Zr3TiO8 (space group I-42m) (-0.8% biaxial strain in the (001) plane) was studied in mBJ, where its mh* (harmonic average over directions) equals 1.918 m_e. Within r2SCAN meta-GGA, LuInO3 (space group R3c) (on the lattice of LuBiO3) is found to have a mh* (harmonic average over directions) of 0.779 m_e, a polycrystalline shear modulus in the Voigt-Reuss-Hill approximation of 49.13 GPa, a Young's modulus (Voigt–Reuss–Hill average) of 121.1 GPa, a second-order elastic constant C11 of 158.1 GPa, a second-order elastic constant C12 of 55.49 GPa and a second-order elastic constant C13 of 28.93 GPa. Within MGGAC, SnSi4O9 (space group C2) (at 4.5 GPa) (remark: doubtful) is found to have a mh* (harmonic average over directions) of 2.408 m_e. Li5HCl4 (space group I4/mmm) was studied in DFT (PBEsol), where its mh* (harmonic average over directions) equals 1.644 m_e, its polycrystalline shear modulus in the Voigt-Reuss-Hill approximation equals 23.67 GPa, its Young's modulus (Voigt–Reuss–Hill average) equals 57.62 GPa, its second-order elastic constant C11 equals 70.13 GPa and its second-order elastic constant C12 equals 15.38 GPa. Measurements on unstrained SiC (4H, P63mc) find a hole mass of 1 m_e (density-of-states). Within r2SCAN meta-GGA, 4H-SiC (+2.4% shear strain between [1-100] and [0001]) is found to have a mh* (harmonic average over directions) of 0.631 m_e, an E_strained − E_unstrained of 3.210 meV per atom and a σ_shear of 4.147 GPa. powellite (CaMoO4) was studied in LAK, where its mh* (harmonic average over directions) equals 2.147 m_e. Within rev-vdW-DF2, N (space group Immm) (at 3 GPa) (remark: doubtful) is found to have a mh* (harmonic average over directions) of 3.728 m_e. HfSn2S2Se4 (space group Cm) was studied in vdW-DF-cx (remark: doubtful), where its mh* (harmonic average over directions) equals 0.456 m_e. Within r2SCAN meta-GGA, C6H3I3 (space group P212121) (at 6 GPa) is found to have a mh* (harmonic average over directions) of 1.007 m_e. Within HSE06 hybrid DFT, CsCN (space group Pmmn) (remark: doubtful) is found to have a mh* (harmonic average over directions) of 2.335 m_e. KAg3HfTe4 (space group P-43m) was studied in r2SCAN meta-GGA, where its mh* (harmonic average over directions) equals 0.558 m_e, its second-order elastic constant C11 equals 37.43 GPa, its second-order elastic constant C12 equals 22.04 GPa and its second-order elastic constant C44 equals -2.84 GPa. Within r2SCAN+D3(BJ), CO2-III (space group Cmce) (-2.4% uniaxial strain along [100]) is found to have a mh* (harmonic average over directions) of 2.638 m_e, an E_strained − E_unstrained of 0.751 meV per atom and a tension-positive uniaxial stress of -0.414 GPa. Ba3In2O6 (space group I4/mmm) was studied in r2SCAN meta-GGA, where its mh* (harmonic average over directions) equals 0.922 m_e. Ca2ZrPbO6 (space group P21/c) was studied in r2SCAN+rVV10 (remark: doubtful), where its mh* (harmonic average over directions) equals 1.236 m_e. Sn4H8N2S2 (space group C2/c) was studied in r2SCAN+rVV10, where its mh* (harmonic average over directions) equals 2.450 m_e, its polycrystalline shear modulus in the Voigt-Reuss-Hill approximation equals 6.28 GPa, its Young's modulus (Voigt–Reuss–Hill average) equals 15.72 GPa and its νH equals 0.251. Within GAM, Na2H4InO4F (space group P4/nmm) (remark: doubtful) is found to have a mh* (harmonic average over directions) of 4.355 m_e. Within DFT (PBEsol), RbGaTe2 (space group Ama2) is found to have a mh* (harmonic average over directions) of 0.618 m_e. Within BEEF-vdW, C10H4Cl5NO2S (space group P-1) (-2% uniaxial strain along [001]) (remark: doubtful) is found to have a mh* (harmonic average over directions) of 4.738 m_e. Within mBJ, ZrFe2Ge (space group Fm-3m) is found to have a mh* (harmonic average over directions) of 0.415 m_e. C4Se6 (space group P21/c) was studied in rVV10, where its mh* (harmonic average over directions) equals 1.354 m_e, its polycrystalline shear modulus in the Voigt-Reuss-Hill approximation equals 5.29 GPa, its Young's modulus (Voigt–Reuss–Hill average) equals 14.31 GPa and its νH equals 0.353. Within GLLB-SC, PbCdSe2 (space group P3m1) (remark: doubtful) is found to have a mh* (harmonic average over directions) of 0.637 m_e. Within DFT (PBEsol), corundum-type Mg4Ta2O9 (+2% biaxial strain in the (11-20) plane, other dimensions held) (remark: doubtful) is found to have a mh* (harmonic average over directions) of 1.254 m_e. CsInBr3 (space group R-3) was studied in r2SCAN meta-GGA, where its mh* (harmonic average over directions) equals 0.606 m_e. Within rev-vdW-DF2, Bi2In2Sb2S9 (space group C2/m) (remark: doubtful) is found to have a mh* (harmonic average over directions) of 0.646 m_e.